Within r²SCAN+rVV10, the reaction HfCp(NMe2)3 → Hf(C5H5)(NMe2)2* + NMe2* (HfCp(NMe2)3 = (cyclopentadienyl)tris(dimethylamido)hafnium) at a full inhibitor layer of butyl(dimethylamino)dimethylsilane (bound by SiMe2(nBu)(NMe2) → SiC8H20N* + ½ H2; 1.3 per nm²) on bare Cu(111) surface (in-plane cell area 1.48 nm²) (remark: the inhibitors move aside, over an unknown barrier) is found to have an atoms-in-molecules (AIM) charge of the reacting Hf atom at the transition state of 2.22 e and an atoms-in-molecules (AIM) charge of the reacting N atom at the transition state of -1.14 e. Within optB88-vdW//rev-vdW-DF2, BO on Mo(321) (remark: the same calculation in rev-vdW-DF2 missed its lab check) is found to have a formation energy relative to BH3(g), H2O(g) and H2(g) of -3.15 eV. Within r²SCAN on HSE06 geometries, interstitial O in cubic In2O3 (charge +1, spin 1/2, about C1 symmetry, nucleus: In with 6 O at 2.12 to 2.24 Å, 4.62 Å from the atom with the most spin) (remark: the isotropic part lacks core polarization) is found to have an isotropic part of the ¹¹⁵In hyperfine interaction of -9.80 MHz and a ¹¹⁵In anisotropic HF coupling A_aniso (A∥ = A_iso + 2A_aniso) of 0.26 MHz. Within r²SCAN with HSE06 band edges + a polaron self-interaction correction, a Sr dopant on a Ti site in rutile TiO2 (space group P42/mnm, #136) (remark: a charge may not be stable) is found to have a no-phonon line energy for electron trapping by the defect in charge state -1 of 3.10 eV, a reorganization energy for electron capture by the q = -1 defect of 1.01 eV, a ⟨ħω⟩ (e⁻ capture, initial q = -1) of 62 meV, a lower-bound Huang-Rhys factor for capture of an electron by the defect with charge -1 of 16.3, a classical barrier for nonradiative electron capture in the -1 charge state of 1.08 eV and a spectral width of the emission at T = 300 K (e⁻ capture, initial q = -1) of 0.65 eV. the surface reaction Mo(PF3)2(ad) → Mo(PF3)(ad) + PF3(ad) on Si-terminated MoSi2(10-11) (hexagonal phase) was studied in r²SCAN+rVV10//rev-vdW-DF2 (remark: this method puts whole depositions too far uphill), where its energy of reaction with all species adsorbed separately equals 0.47 eV. Pbcn HfO2 (εxx = εyy = +1% referred to the polar phase's (011) plane, this phase's own lowest-energy orientation) was studied in LDA (remark: not checked against measurements), where its calculated band-gap energy equals 4.8 eV. Within r²SCAN+rVV10, the reaction O(g) → O(surface) on initially bare Ge(100), with buckled dimers (p(2×2)), after adsorbing 9.4 O per nm² (1.28 nm² cell) (remark: this method missed its lab check on metals; a rebuilt layer, which a real surface needn't reach) is found to have a mean energy of reaction for building up this coverage from zero of -5.64 eV. Within harmonic transition-state theory on optB88-vdW//rev-vdW-DF2, the fragmentation of surface-bound Mo(NH)(CO)2 into surface-bound Mo(NH)(CO) and CO on the (001) face of beta-Mo2N terminated by molybdenum and nitrogen (remark: the same calculation in rev-vdW-DF2 missed its lab check on barriers) is found to have a log10 of the forward rate coefficient in s⁻¹ at 200 °C of 7.1, a log10 of the forward rate coefficient in s⁻¹ at 300 °C of 8.0, a log10 of the forward rate coefficient in s⁻¹ at 400 °C of 8.7 and a log10 of the backward rate constant in site⁻¹ s⁻¹ at 300 °C and unit coverages of 8.1.